TaW2Mo in Pm / EAM (force field) / GH 122.1 GPa / polycrystalline Young's modulus (Hill) 317.5 GPa / Poisson's ratio νH in the Hill approximation 0.300 / longitudinal sound speed in the polycrystalline material 5.099 km s⁻¹ / aggregate shear-wave velocity VS 2.726 km s⁻¹ / ΘD (elastic) 357.7 K
monoclinic In3Ga2P2As3 in C2 / PET-MAD-S 1.6 (machine-learned potential) / GH 33.21 GPa / polycrystalline Young's modulus (Hill) 84.53 GPa / Poisson's ratio νH in the Hill approximation 0.273 / Vickers hardness (empirical model) 5.015 GPa / longitudinal sound speed in the polycrystalline material 4.556 km s⁻¹ / aggregate shear-wave velocity VS 2.547 km s⁻¹
monoclinic magnesium pyrovanadate in C2/m / PBEsol / GH 43.55 GPa / polycrystalline Young's modulus (Hill) 115.6 GPa / highest Γ-point phonon frequency of the simulation cell 913.1 cm^-1 / Poisson's ratio νH in the Hill approximation 0.327 / longitudinal sound speed in the polycrystalline material 7.184 km s⁻¹ / aggregate shear-wave velocity VS 3.639 km s⁻¹
hexagonal Zr3CuGa5 in P-62m / PET-OMat-S (machine-learned potential) / GH 53.71 GPa / polycrystalline Young's modulus (Hill) 137.6 GPa / C11 161.8 GPa / C12 78.68 GPa / C13 73.11 GPa / C33 168.3 GPa
cubic YAuZnIn in F-43m / PET-OMAD-S (machine-learned potential) / GH 22.54 GPa / polycrystalline Young's modulus (Hill) 62.08 GPa / C11 100.8 GPa / C12 76.00 GPa / C44 33.60 GPa / Poisson's ratio νH in the Hill approximation 0.377
orthorhombic NbIrRhPt in Pmmm / MACE-MPA-0 (machine-learned potential) / GH 156.0 GPa / polycrystalline Young's modulus (Hill) 400.5 GPa / Poisson's ratio νH in the Hill approximation 0.284 / longitudinal sound speed in the polycrystalline material 5.713 km s⁻¹ / aggregate shear-wave velocity VS 3.139 km s⁻¹ / ΘD (elastic) 419.7 K
tetragonal Ti2WRh in P4/mmm / PET-OMat-S (machine-learned potential) / GH 71.90 GPa / polycrystalline Young's modulus (Hill) 191.6 GPa / C11 270.9 GPa / C12 169.6 GPa / C13 130.8 GPa / C33 309.0 GPa
Zn2ZrTiN4 in P2/m / PBEsol / GH 60.76 GPa / polycrystalline Young's modulus (Hill) 166.5 GPa / highest Γ-point phonon frequency of the simulation cell 662.6 cm^-1 / Poisson's ratio νH in the Hill approximation 0.370 / longitudinal sound speed in the polycrystalline material 6.738 km s⁻¹ / aggregate shear-wave velocity VS 3.058 km s⁻¹
tetragonal Na2LiAlI4 in I4/mmm / PET-OMat-S (machine-learned potential) / GH 8.49 GPa / polycrystalline Young's modulus (Hill) 21.48 GPa / C11 31.07 GPa / C12 5.45 GPa / C13 7.68 GPa / C33 33.82 GPa
triclinic Zn2Cd2SSe2Te in P1 / PET-OMat-S (machine-learned potential) / GH 20.30 GPa / polycrystalline Young's modulus (Hill) 53.42 GPa / highest Γ-point phonon frequency of the simulation cell 268.3 cm^-1 / E_mix (ref. Zn4SSe2Te and Cd4SSe2Te, both I-4) 4.284 meV per atom / Poisson's ratio νH in the Hill approximation 0.316 / longitudinal sound speed in the polycrystalline material 3.822 km s⁻¹
cubic LiYRhBi in F-43m / PET-MAD-S 1.6 (machine-learned potential) / GH 31.81 GPa / polycrystalline Young's modulus (Hill) 84.84 GPa / C11 108.4 GPa / C12 73.10 GPa / C44 47.21 GPa / Poisson's ratio νH in the Hill approximation 0.333
trigonal Fe5In in P-3m1 / PET-OMat-S (machine-learned potential) / GH 49.50 GPa / polycrystalline Young's modulus (Hill) 131.2 GPa / C11 225.8 GPa / C12 94.62 GPa / C13 64.64 GPa / C33 230.0 GPa
Ga4Al2N3As3 in P-4m2 / PET-OMat-S (machine-learned potential) / GH 53.81 GPa / polycrystalline Young's modulus (Hill) 135.7 GPa / C11 186.3 GPa / C12 28.36 GPa / C13 68.29 GPa / C33 149.1 GPa
tetragonal In2B2P3As in P-4m2 / PET-OMAD-S (machine-learned potential) / GH 24.53 GPa / polycrystalline Young's modulus (Hill) 67.83 GPa / C11 122.7 GPa / C12 68.89 GPa / C13 86.79 GPa / C33 150.6 GPa
trigonal Cs2SnH6 in P-3m1 / LDA / GH 13.29 GPa / polycrystalline Young's modulus (Hill) 33.28 GPa / C11 45.98 GPa / C12 16.69 GPa / C13 13.65 GPa
tetragonal Na2CuPS4 in I-4 / PBEsol / GH 9.78 GPa / polycrystalline Young's modulus (Hill) 26.91 GPa / Poisson's ratio νH in the Hill approximation 0.375 / longitudinal sound speed in the polycrystalline material 4.239 km s⁻¹ / aggregate shear-wave velocity VS 1.893 km s⁻¹ / ΘD (elastic) 232.6 K